r2SCAN run on Sb2Se3 [P21/m] finished: computed lowest direct band-gap energy E_dir = 0.474 eV [measured: Sb2Se3 (phase not stated): smallest direct gap = 1.17 eV (polycrystal, stoichiometric)]